Relaxed structures from a DFT study of Cu at the coincidence interface of Ir(111) with Ti(0001)

They can include metastable forms and reference structures, such as a clean host or a free molecule. Learned potentials proposed many of the starting structures, and made any amorphous part.

A periodic cell (CuIr96Ti52), relaxed in r2SCAN with the first 29 atoms held:
149
Lattice="10.8748 0 0 -5.4374 9.4178 0 -5.4374 3.1393 22.3239" pbc="T T T"
Ti -0.002 6.284 19.04
Ti -1.006 3.312 19.089
Ti 2.098 4.224 19.104
Ti -5.723 4.814 19.077
Ti -2.835 5.494 19.104
Ti 3.073 6.9 19.089
Ti -4.778 7.693 19.085
Ti -2.073 8.639 19.089
Ti 0.731 9.132 19.104
Ti -7.268 9.715 19.085
Ti -4.272 10.86 19.085
Ti -1.306 11.481 19.077
Ti -9.289 11.973 19.077
Ir 2.733 3.051 21.202
Ir 5.435 3.144 21.175
Ir -2.685 3.217 21.197
Ir 0.084 3.154 21.236
Ir -4.169 5.532 21.202
Ir -1.327 5.504 21.198
Ir 1.336 5.526 21.198
Ir 3.996 5.493 21.197
Ir -2.755 7.774 21.236
Ir -0.015 7.821 21.198
Ir 2.666 7.923 21.236
Ir -1.316 10.141 21.197
Ir 1.43 10.268 21.202
Ir -5.53 7.881 21.323
Ir -4.059 10.115 21.323
Ir -6.73 10.272 21.323
Ir -0.004 1.544 1.168
Ir 8.173 1.534 1.163
Ir 2.714 1.564 1.169
Ir 5.47 1.56 1.166
Ir -1.388 3.901 1.191
Ir 1.332 3.896 1.191
Ir 4.08 3.895 1.165
Ir 6.798 3.931 1.165
Ir 2.759 6.234 1.19
Ir -2.698 6.309 1.191
Ir 0.015 6.267 1.225
Ir 5.468 6.278 1.162
Ir -4.061 8.641 1.168
Ir 1.406 8.593 1.189
Ir 4.111 8.605 1.162
Ir -1.331 8.661 1.196
Ir 9.53 0.748 3.373
Ir 1.382 0.764 3.38
Ir 4.105 0.775 3.393
Ir 6.821 0.754 3.385
Ir 0.004 3.104 3.382
Ir 2.737 3.115 3.385
Ir 5.458 3.113 3.385
Ir 8.161 3.104 3.377
Ir -1.343 5.472 3.389
Ir 1.387 5.465 3.392
Ir 4.111 5.463 3.39
Ir 6.823 5.476 3.386
Ir -2.687 7.844 3.387
Ir 0.032 7.833 3.399
Ir 2.757 7.811 3.38
Ir 5.47 7.823 3.379
Ir -1.337 2.302 5.577
Ir 1.383 2.299 5.583
Ir 4.108 2.317 5.605
Ir 6.822 2.329 5.6
Ir -2.699 4.681 5.582
Ir 0.028 4.66 5.576
Ir 2.752 4.666 5.589
Ir 5.462 4.681 5.596
Ir -4.038 7.029 5.597
Ir -1.31 7.035 5.596
Ir 1.401 7.029 5.603
Ir 4.114 7.031 5.591
Ir -5.411 9.37 5.581
Ir -2.683 9.382 5.602
Ir 0.044 9.392 5.607
Ir 2.749 9.384 5.601
Ir -1.357 3.839 7.732
Ir 0.023 1.489 7.78
Ir 2.75 1.52 7.816
Ir 5.473 1.54 7.828
Ir 8.167 1.531 7.823
Ir 1.403 3.844 7.751
Ir 4.107 3.869 7.81
Ir 6.806 3.912 7.795
Ir -2.648 6.244 7.788
Ir 0.065 6.208 7.784
Ir 2.78 6.207 7.797
Ir 5.481 6.249 7.821
Ir -4.035 8.597 7.8
Ir -1.295 8.602 7.811
Ir 1.403 8.59 7.831
Ir 4.11 8.589 7.819
Cu -0.026 3 9.819
Ir -1.193 5.316 9.926
Ir -2.721 3.125 10.009
Ir 1.45 5.355 10.007
Ir -2.616 7.849 10.028
Ir 2.727 3.038 10.109
Ir 5.466 3.142 10.146
Ir 4.138 5.447 10.107
Ir -3.965 5.532 10.063
Ir 0.12 7.723 10.101
Ir 2.809 7.749 10.102
Ir -5.397 7.816 10.112
Ir -4.051 10.117 10.149
Ir -1.259 10.169 10.099
Ir -6.788 10.136 10.153
Ir 1.43 10.18 10.167
Ti -1.82 6.314 11.95
Ti 0.797 3.305 12.089
Ti -2.197 2.32 12.238
Ti 3.663 3.996 12.248
Ti -4.249 4.53 12.215
Ti 1.241 6.199 12.203
Ti -0.6 8.661 12.215
Ti 2.306 8.915 12.237
Ti -2.632 10.625 12.179
Ti 5.796 1.815 12.297
Ti 4.382 6.796 12.277
Ti -3.847 7.846 12.269
Ti -5.599 9.821 12.318
Ir -1.181 4.53 13.343
Ti 4.127 2.129 14.508
Ti 1.844 4.29 14.454
Ti 4.976 5.006 14.526
Ti -3.13 5.882 14.464
Ti -0.109 6.624 14.486
Ti 2.772 7.058 14.522
Ti -2.232 8.687 14.478
Ti -4.031 10.799 14.503
Ti -3.71 2.924 14.567
Ti -5.183 7.945 14.615
Ti 0.731 9.405 14.553
Ti -7.396 9.872 14.603
Ti -0.74 2.795 14.857
Ti -1.303 5.035 16.623
Ti 3.706 3.784 16.81
Ti -4.18 4.417 16.849
Ti 1.639 5.863 16.797
Ti -6.304 6.66 16.823
Ti -3.322 7.292 16.807
Ti -0.543 8.041 16.784
Ti 2.362 8.635 16.827
Ti -5.489 9.629 16.816
Ti -2.562 10.194 16.845
Ti 0.331 10.952 16.832
Ti 0.964 3.006 16.877
Ti -7.72 11.491 16.913

A periodic cell (Ir96Ti52), relaxed in r2SCAN with the first 29 atoms held:
148
Lattice="10.8748 0 0 -5.4374 9.4178 0 -5.4374 3.1393 22.3239" pbc="T T T"
Ti -0.002 6.284 19.04
Ti -1.006 3.312 19.089
Ti 2.098 4.224 19.104
Ti -5.723 4.814 19.077
Ti -2.835 5.494 19.104
Ti 3.073 6.9 19.089
Ti -4.778 7.693 19.085
Ti -2.073 8.639 19.089
Ti 0.731 9.132 19.104
Ti -7.268 9.715 19.085
Ti -4.272 10.86 19.085
Ti -1.306 11.481 19.077
Ti -9.289 11.973 19.077
Ir 2.733 3.051 21.202
Ir 5.435 3.144 21.175
Ir -2.685 3.217 21.197
Ir 0.084 3.154 21.236
Ir -4.169 5.532 21.202
Ir -1.327 5.504 21.198
Ir 1.336 5.526 21.198
Ir 3.996 5.493 21.197
Ir -2.755 7.774 21.236
Ir -0.015 7.821 21.198
Ir 2.666 7.923 21.236
Ir -1.316 10.141 21.197
Ir 1.43 10.268 21.202
Ir -5.53 7.881 21.323
Ir -4.059 10.115 21.323
Ir -6.73 10.272 21.323
Ir 8.186 1.543 1.165
Ir 0.01 1.553 1.172
Ir 2.729 1.571 1.17
Ir 5.484 1.566 1.167
Ir -1.373 3.908 1.195
Ir 1.345 3.903 1.196
Ir 4.092 3.901 1.169
Ir 6.812 3.936 1.168
Ir 2.772 6.243 1.192
Ir -2.682 6.315 1.192
Ir 0.028 6.275 1.226
Ir 5.481 6.288 1.176
Ir 1.421 8.6 1.19
Ir 4.124 8.616 1.166
Ir -4.045 8.65 1.168
Ir -1.316 8.669 1.194
Ir 1.404 0.779 3.383
Ir 4.127 0.787 3.395
Ir 6.844 0.765 3.389
Ir 9.553 0.764 3.38
Ir 0.026 3.117 3.396
Ir 2.758 3.126 3.39
Ir 5.482 3.125 3.387
Ir 8.185 3.115 3.383
Ir -1.319 5.483 3.395
Ir 1.408 5.476 3.397
Ir 4.135 5.473 3.39
Ir 6.852 5.485 3.389
Ir 0.055 7.844 3.4
Ir 2.781 7.826 3.381
Ir 5.496 7.839 3.381
Ir -2.663 7.855 3.386
Ir -1.303 2.323 5.598
Ir 1.407 2.322 5.603
Ir 4.134 2.33 5.607
Ir 6.851 2.345 5.606
Ir -2.663 4.694 5.592
Ir 0.062 4.679 5.591
Ir 2.787 4.685 5.585
Ir 5.496 4.694 5.593
Ir -4.009 7.043 5.59
Ir -1.278 7.05 5.601
Ir 1.437 7.047 5.603
Ir 4.148 7.051 5.584
Ir -5.383 9.392 5.583
Ir -2.66 9.398 5.602
Ir 0.072 9.408 5.61
Ir 2.78 9.407 5.609
Ir 2.784 1.53 7.808
Ir 5.509 1.556 7.844
Ir 8.202 1.562 7.832
Ir -1.293 3.862 7.784
Ir 1.424 3.85 7.811
Ir 4.154 3.883 7.795
Ir 6.858 3.926 7.806
Ir 0.108 6.242 7.784
Ir 2.836 6.247 7.775
Ir -2.608 6.271 7.793
Ir 5.531 6.268 7.809
Ir -4.006 8.612 7.789
Ir -1.261 8.621 7.822
Ir 1.438 8.615 7.841
Ir 4.146 8.622 7.824
Ir 0.053 1.559 7.872
Ir -1.071 5.328 9.943
Ir -2.635 3.148 10.024
Ir 2.787 3.058 10.036
Ir 1.57 5.414 9.95
Ir -3.918 5.54 10.042
Ir -2.599 7.889 10.034
Ir 4.211 5.465 10.083
Ir -5.356 7.826 10.1
Ir 0.153 7.76 10.126
Ir 2.86 7.769 10.113
Ir -4.04 10.141 10.098
Ir -6.741 10.196 10.115
Ir -1.233 10.178 10.136
Ti 0.129 3.075 10.242
Ir 5.519 3.15 10.158
Ir 1.463 10.21 10.174
Ti -1.951 6.322 11.884
Ti 0.994 6.095 12.12
Ti -2.789 10.723 12.137
Ti 3.621 3.985 12.196
Ti -4.303 4.485 12.183
Ti -0.742 8.636 12.245
Ti 2.157 8.819 12.232
Ti 5.665 1.762 12.316
Ti -2.344 2.156 12.255
Ti 4.286 6.762 12.26
Ti -3.925 7.837 12.27
Ti -5.717 9.728 12.317
Ir -1.188 4.433 13.063
Ti 1.755 4.177 14.428
Ti -3.083 5.728 14.441
Ti -0.191 6.475 14.437
Ti 3.959 2.074 14.494
Ti -3.828 2.848 14.539
Ti 4.928 4.937 14.506
Ti 2.67 6.944 14.472
Ti -2.316 8.666 14.473
Ti -5.253 7.824 14.619
Ti 0.675 9.337 14.559
Ti -7.399 9.836 14.588
Ti -4.221 10.674 14.62
Ti -0.92 2.984 14.863
Ti 0.93 3.002 16.831
Ti 3.657 3.755 16.793
Ti -4.188 4.394 16.834
Ti -1.339 5.071 16.763
Ti 1.592 5.804 16.758
Ti -6.344 6.611 16.824
Ti -3.352 7.245 16.783
Ti -0.563 7.984 16.763
Ti 2.35 8.595 16.802
Ti -5.528 9.535 16.845
Ti -2.589 10.15 16.843
Ti 0.29 10.93 16.82
Ti -7.74 11.453 16.901

A periodic cell (CuIr96Ti52), relaxed in r2SCAN with the first 29 atoms held:
149
Lattice="10.8748 0 0 -5.4374 9.4178 0 -5.4374 3.1393 22.3239" pbc="T T T"
Ti -0.002 6.284 19.04
Ti -1.006 3.312 19.089
Ti 2.098 4.224 19.104
Ti -5.723 4.814 19.077
Ti -2.835 5.494 19.104
Ti 3.073 6.9 19.089
Ti -4.778 7.693 19.085
Ti -2.073 8.639 19.089
Ti 0.731 9.132 19.104
Ti -7.268 9.715 19.085
Ti -4.272 10.86 19.085
Ti -1.306 11.481 19.077
Ti -9.289 11.973 19.077
Ir 2.733 3.051 21.202
Ir 5.435 3.144 21.175
Ir -2.685 3.217 21.197
Ir 0.084 3.154 21.236
Ir -4.169 5.532 21.202
Ir -1.327 5.504 21.198
Ir 1.336 5.526 21.198
Ir 3.996 5.493 21.197
Ir -2.755 7.774 21.236
Ir -0.015 7.821 21.198
Ir 2.666 7.923 21.236
Ir -1.316 10.141 21.197
Ir 1.43 10.268 21.202
Ir -5.53 7.881 21.323
Ir -4.059 10.115 21.323
Ir -6.73 10.272 21.323
Ir -0.003 1.569 1.171
Ir 2.716 1.586 1.167
Ir 5.473 1.578 1.167
Ir 8.174 1.562 1.171
Ir -1.388 3.926 1.197
Ir 1.333 3.921 1.194
Ir 4.081 3.916 1.167
Ir 6.799 3.952 1.168
Ir -2.697 6.332 1.196
Ir 0.015 6.29 1.228
Ir 2.762 6.257 1.193
Ir 5.469 6.302 1.167
Ir 1.407 8.616 1.194
Ir 4.113 8.633 1.171
Ir -4.06 8.665 1.165
Ir -1.33 8.684 1.193
Ir 1.381 0.807 3.382
Ir 4.106 0.811 3.388
Ir 6.822 0.794 3.395
Ir 9.536 0.791 3.381
Ir 0.005 3.147 3.388
Ir 8.164 3.146 3.393
Ir 2.74 3.151 3.385
Ir 5.462 3.151 3.393
Ir -1.345 5.509 3.4
Ir 1.387 5.498 3.399
Ir 4.116 5.497 3.385
Ir 6.824 5.51 3.392
Ir 2.758 7.848 3.387
Ir -2.687 7.88 3.395
Ir 0.031 7.869 3.397
Ir 5.471 7.862 3.383
Ir -1.331 2.375 5.598
Ir 1.391 2.358 5.595
Ir 4.11 2.361 5.609
Ir 6.828 2.377 5.613
Ir -2.7 4.738 5.605
Ir 0.026 4.724 5.594
Ir 2.75 4.702 5.597
Ir 5.466 4.72 5.609
Ir -4.043 7.088 5.597
Ir -1.329 7.095 5.596
Ir 1.411 7.078 5.591
Ir 4.124 7.074 5.588
Ir -5.397 9.436 5.59
Ir -2.683 9.438 5.6
Ir 0.047 9.441 5.607
Ir 2.762 9.439 5.596
Ir 0.023 1.586 7.809
Ir 2.767 1.59 7.835
Ir 5.492 1.587 7.838
Ir 8.195 1.603 7.814
Ir 1.379 3.908 7.786
Ir 4.111 3.921 7.831
Ir 6.827 3.949 7.827
Ir -1.34 3.974 7.799
Ir -2.669 6.321 7.832
Ir 0.049 6.309 7.75
Ir 2.789 6.263 7.765
Ir 5.501 6.301 7.804
Ir 1.435 8.647 7.814
Ir 4.139 8.639 7.8
Ir -4.017 8.668 7.826
Ir -1.282 8.671 7.816
Cu 1.376 5.444 9.806
Ir -0.062 3.123 10.047
Ir 4.175 5.462 10.032
Ir -1.279 5.571 10.006
Ir 2.831 7.787 9.995
Ir 0.115 7.881 10.019
Ir 5.475 3.139 10.123
Ir -2.697 3.245 10.128
Ir -5.377 7.887 10.12
Ir -2.634 7.933 10.099
Ir -6.736 10.18 10.105
Ir -4.072 10.235 10.111
Ir 1.484 10.227 10.117
Ir 2.727 3.131 10.154
Ir -4.022 5.578 10.156
Ir -1.26 10.209 10.178
Ti 2.645 5.502 11.98
Ir 0.429 6.193 12.112
Ti 2.163 8.57 12.142
Ti -2.239 1.927 12.227
Ti 0.89 3.028 12.201
Ti -4.276 4.196 12.248
Ti -1.577 4.707 12.263
Ti 4.851 6.668 12.328
Ti -3.423 7.133 12.281
Ti -0.867 8.274 12.278
Ti -5.506 9.456 12.294
Ti -2.738 10.229 12.277
Ti 0.319 10.817 12.285
Ti 3.894 3.38 12.353
Ti -3.869 2.64 14.508
Ti -0.983 3.214 14.523
Ti 1.968 4.075 14.486
Ti 4.924 4.851 14.531
Ti -3.106 5.545 14.543
Ti -0.133 6.236 14.519
Ti 2.861 6.965 14.467
Ti 0.781 9.159 14.526
Ti -7.26 9.743 14.503
Ti -5.033 7.802 14.614
Ti -2.269 8.486 14.58
Ti -4.325 10.704 14.556
Ti -1.313 11.232 14.581
Ti 1.683 5.808 16.741
Ti 0.791 2.993 16.803
Ti 3.702 3.664 16.815
Ti -4.198 4.314 16.841
Ti -1.319 4.995 16.764
Ti -6.287 6.554 16.819
Ti -3.317 7.178 16.829
Ti -0.5 7.987 16.779
Ti 2.416 8.621 16.798
Ti -2.629 10.152 16.84
Ti 0.354 10.818 16.845
Ti -7.575 11.502 16.822
Ti -5.487 9.447 16.87

A slab (CuIr95Ti52, net moment 14.1 μB), relaxed in r2SCAN with the first 29 atoms held:
148
Lattice="10.8748 0 0 -5.4374 9.4178 0 0 0 33.02" pbc="T T F"
Ti -0.003 6.283 13.247
Ti 9.043 0.296 13.292
Ti 1.164 1.442 13.292
Ti 4.13 2.063 13.284
Ti 7.022 2.554 13.284
Ti -1.007 3.311 13.296
Ti 2.098 4.223 13.311
Ti 5.151 4.813 13.284
Ti -2.836 5.494 13.311
Ti 3.072 6.899 13.296
Ti 6.096 7.692 13.292
Ti -2.074 8.638 13.296
Ti 0.731 9.131 13.311
Ir 4.12 0.722 15.404
Ir 6.867 0.849 15.409
Ir 2.732 3.05 15.409
Ir 5.435 3.143 15.382
Ir 0.083 3.153 15.443
Ir 8.189 3.216 15.404
Ir -1.328 5.503 15.405
Ir 1.335 5.525 15.405
Ir 3.995 5.492 15.404
Ir 6.705 5.531 15.409
Ir -2.756 7.773 15.443
Ir -0.016 7.82 15.405
Ir 2.665 7.922 15.443
Ir 1.378 0.697 15.53
Ir 9.582 0.853 15.53
Ir 5.344 7.88 15.53
Ti 10.871 0.003 6.512
Ti 2.902 0.746 6.53
Ti 5.836 1.452 6.533
Ti 8.774 2.148 6.531
Ti 0.824 2.9 6.498
Ti 3.768 3.638 6.532
Ti 6.697 4.336 6.532
Ti -1.258 5.067 6.5
Ti 1.675 5.803 6.5
Ti 4.623 6.532 6.531
Ti -3.347 7.255 6.497
Ti -0.429 7.976 6.501
Ti 2.51 8.69 6.498
Ti -0.004 6.281 8.649
Ti 9.204 0.444 8.681
Ti 1.211 1.226 8.68
Ti 4.166 1.937 8.686
Ti 7.11 2.647 8.687
Ti -0.854 3.384 8.66
Ti 2.062 4.101 8.657
Ti 5.024 4.841 8.686
Ti -2.925 5.583 8.657
Ti 2.93 6.993 8.66
Ti 5.884 7.756 8.68
Ti -2.089 8.466 8.66
Ti 0.851 9.161 8.657
Ti 2.872 0.747 11.038
Ti 5.811 1.421 11.047
Ti 8.789 2.122 11.038
Ti 0.836 2.974 11.012
Ti 3.754 3.677 11.047
Ti 6.737 4.331 11.047
Ti -1.244 5.04 10.996
Ti 1.692 5.829 10.996
Ti 4.639 6.559 11.038
Ti -3.288 7.209 11.013
Ti -0.459 7.978 10.996
Ti 2.441 8.663 11.013
Ti 10.871 0.003 11.075
Ir 5.452 0.018 17.705
Ir 8.161 0.048 17.728
Ir 1.39 2.331 17.725
Ir 4.095 2.349 17.708
Ir -1.351 2.4 17.729
Ir 6.796 2.38 17.717
Ir 0.019 4.713 17.701
Ir 2.721 4.694 17.703
Ir 5.418 4.703 17.709
Ir 8.135 4.72 17.704
Ir -1.372 7.051 17.699
Ir 1.349 7.087 17.701
Ir 4.037 7.059 17.727
Ir 6.755 7.054 17.725
Ir -2.692 9.393 17.727
Ir -0.001 0.004 17.758
Ir 0.005 1.578 19.932
Ir 2.73 1.56 19.923
Ir 5.443 1.571 19.93
Ir 8.166 1.589 19.936
Ir -1.358 3.944 19.921
Ir 1.36 3.922 19.921
Ir 4.071 3.922 19.919
Ir 6.793 3.942 19.931
Ir -2.725 6.288 19.92
Ir 0 6.284 19.918
Ir 2.704 6.277 19.921
Ir 5.419 6.282 19.924
Ir -4.076 8.632 19.938
Ir -1.348 8.628 19.92
Ir 1.365 8.64 19.922
Ir 4.074 8.639 19.933
Ir 4.084 0.792 22.142
Ir 9.51 0.795 22.147
Ir 0.001 3.147 22.15
Ir 2.717 3.142 22.145
Ir 5.433 3.146 22.147
Ir -1.36 5.5 22.149
Ir 1.359 5.499 22.149
Ir 4.078 5.498 22.145
Ir 6.797 5.496 22.143
Ir -0.002 7.853 22.149
Ir 2.717 7.851 22.15
Ir 1.361 0.787 22.151
Ir 6.797 0.785 22.153
Ir 8.158 3.149 22.153
Ir -2.718 7.853 22.151
Ir 5.437 7.852 22.152
Ir 5.433 0.008 24.354
Ir 8.162 0.01 24.353
Ir 1.361 2.345 24.362
Ir -1.359 2.356 24.353
Ir 4.08 2.352 24.351
Ir 6.797 2.361 24.358
Ir -2.726 4.721 24.353
Ir 0 4.716 24.355
Ir 2.72 4.711 24.352
Ir 5.441 4.717 24.352
Ir -4.078 7.085 24.368
Ir -1.369 7.076 24.365
Ir 1.359 7.068 24.355
Ir 4.089 7.074 24.362
Ir -5.423 9.416 24.367
Ir -2.73 9.415 24.366
Ir -0.007 1.601 26.518
Ir 2.726 1.597 26.519
Ir 5.431 1.57 26.525
Ir 8.167 1.571 26.525
Ir -1.362 3.93 26.526
Ir 1.358 3.924 26.528
Ir 4.079 3.927 26.524
Ir 6.797 3.941 26.525
Ir -2.701 6.267 26.521
Ir -0.001 6.285 26.529
Ir 2.725 6.285 26.528
Ir 5.421 6.267 26.518
Ir -1.333 8.634 26.52
Ir 1.363 8.639 26.527
Ir 4.054 8.632 26.519
Cu -4.077 8.639 26.617

A slab (CuIr96Ti52, net moment 12.6 μB), relaxed in r2SCAN with the first 29 atoms held:
149
Lattice="10.8748 0 0 -5.4374 9.4178 0 0 0 33.02" pbc="T T F"
Ti -0.003 6.283 13.247
Ti 9.043 0.296 13.292
Ti 1.164 1.442 13.292
Ti 4.13 2.063 13.284
Ti 7.022 2.554 13.284
Ti -1.007 3.311 13.296
Ti 2.098 4.223 13.311
Ti 5.151 4.813 13.284
Ti -2.836 5.494 13.311
Ti 3.072 6.899 13.296
Ti 6.096 7.692 13.292
Ti -2.074 8.638 13.296
Ti 0.731 9.131 13.311
Ir 4.12 0.722 15.404
Ir 6.867 0.849 15.409
Ir 2.732 3.05 15.409
Ir 5.435 3.143 15.382
Ir 0.083 3.153 15.443
Ir 8.189 3.216 15.404
Ir -1.328 5.503 15.405
Ir 1.335 5.525 15.405
Ir 3.995 5.492 15.404
Ir 6.705 5.531 15.409
Ir -2.756 7.773 15.443
Ir -0.016 7.82 15.405
Ir 2.665 7.922 15.443
Ir 1.378 0.697 15.53
Ir 9.582 0.853 15.53
Ir 5.344 7.88 15.53
Cu 7.468 1.045 4.719
Ti -0.402 8.013 6.447
Ti 10.829 0.005 6.472
Ti 2.888 0.752 6.542
Ti 0.816 2.906 6.496
Ti 3.771 3.627 6.529
Ti 6.712 4.283 6.479
Ti -1.25 5.065 6.501
Ti 1.684 5.814 6.5
Ti 4.635 6.522 6.542
Ti -3.338 7.253 6.507
Ti 2.505 8.692 6.516
Ti 5.82 1.453 6.591
Ti 8.79 2.16 6.576
Ti 2.066 4.104 8.649
Ti -2.945 5.558 8.64
Ti -0.015 6.312 8.626
Ti -2.053 8.463 8.648
Ti 9.206 0.431 8.701
Ti 1.176 1.214 8.666
Ti 4.119 1.95 8.719
Ti 7.11 2.659 8.716
Ti -0.825 3.416 8.69
Ti 5.052 4.822 8.669
Ti 2.945 6.971 8.676
Ti 5.892 7.782 8.673
Ti 0.849 9.139 8.681
Ti 2.859 0.737 11.036
Ti 5.81 1.417 11.043
Ti 8.792 2.119 11.036
Ti 0.853 2.969 11.012
Ti 3.756 3.694 11.046
Ti 6.737 4.336 11.048
Ti -1.245 5.05 10.996
Ti 1.678 5.825 10.992
Ti 4.648 6.555 11.034
Ti -3.284 7.206 11.009
Ti -0.461 7.975 10.999
Ti 2.443 8.661 11.013
Ti 10.871 0.003 11.075
Ir 5.451 0.018 17.704
Ir 8.162 0.047 17.727
Ir 1.389 2.331 17.727
Ir 4.093 2.348 17.708
Ir -1.35 2.399 17.729
Ir 6.795 2.38 17.708
Ir 0.018 4.713 17.701
Ir 2.72 4.694 17.704
Ir 5.417 4.704 17.708
Ir 8.135 4.721 17.704
Ir -1.373 7.051 17.701
Ir 1.348 7.086 17.701
Ir 4.036 7.059 17.729
Ir 6.754 7.054 17.727
Ir -2.692 9.392 17.729
Ir -0.002 0.004 17.76
Ir 0.003 1.578 19.936
Ir 2.73 1.56 19.926
Ir 5.445 1.572 19.921
Ir 8.161 1.592 19.927
Ir -1.359 3.944 19.923
Ir 1.359 3.922 19.924
Ir 4.071 3.922 19.92
Ir 6.792 3.937 19.921
Ir -2.726 6.287 19.924
Ir -0.001 6.283 19.921
Ir 2.703 6.277 19.923
Ir 5.418 6.28 19.927
Ir -4.077 8.632 19.936
Ir -1.348 8.629 19.923
Ir 1.365 8.641 19.924
Ir 4.072 8.639 19.936
Ir 4.08 0.789 22.147
Ir 6.796 0.789 22.147
Ir 2.717 3.143 22.148
Ir 5.436 3.143 22.142
Ir 8.153 3.146 22.147
Ir 4.076 5.496 22.147
Ir 6.795 5.499 22.148
Ir 1.361 0.789 22.152
Ir 9.513 0.791 22.152
Ir -0.001 3.147 22.151
Ir -1.36 5.498 22.151
Ir 1.357 5.498 22.151
Ir -2.716 7.85 22.152
Ir -0.001 7.852 22.151
Ir 2.714 7.85 22.152
Ir 5.435 7.85 22.152
Ir -0.001 0.005 24.358
Ir 2.72 0.003 24.358
Ir 5.438 0.005 24.359
Ir 8.155 0.006 24.359
Ir -1.361 2.362 24.358
Ir 1.359 2.359 24.359
Ir 4.078 2.358 24.357
Ir 6.795 2.361 24.357
Ir -2.721 4.715 24.359
Ir -0.002 4.714 24.361
Ir 2.717 4.712 24.359
Ir 5.434 4.712 24.357
Ir -4.08 7.067 24.359
Ir -1.359 7.068 24.361
Ir 1.358 7.067 24.361
Ir 4.075 7.067 24.358
Ir 0 1.574 26.53
Ir 2.718 1.573 26.529
Ir 5.439 1.574 26.529
Ir 8.157 1.574 26.529
Ir -1.362 3.929 26.531
Ir 1.357 3.927 26.531
Ir 4.077 3.926 26.529
Ir 6.795 3.93 26.529
Ir -2.72 6.286 26.532
Ir -0.001 6.283 26.532
Ir 2.719 6.281 26.531
Ir 5.436 6.283 26.529
Ir -4.078 8.638 26.529
Ir -1.359 8.639 26.531
Ir 1.361 8.636 26.532
Ir 4.078 8.637 26.53
